Simulation summary

r²SCAN+rVV10 gives Li3Ba3Sm2ScO9 (C222_1) (remark: 4f levels left out) a calculated band gap of 3.37 eV.
r²SCAN+U predicts that Zn2Fe3RhO8 (R-3m) has a calculated band gap of 1.40 eV.
DFT-PBEsol predicts that MgB2C2 (Cmce) has a calculated band gap of 0.95 eV.
DFT (r2SCAN) gives La7Mg (Fm-3m) a calculated band gap of 0.00 eV.
hybrid DFT (HSE06) predicts that aluminum arsenate (P-1) has a calculated band gap of 5.59 eV.
r²SCAN+U predicts that chromium ferrite (Imma) has a calculated band gap of 1.03 eV.
DFT (r2SCAN) predicts that Ru3Nb5O16 (P1) has a calculated band gap of 0.00 eV.
r²SCAN+rVV10 gives HgCdF4 (P4/mmm) a calculated band gap of 2.28 eV.